We ran r2SCAN on AlH6Nd [R-3m, No. 166] and found that its bulk modulus is 74 GPa.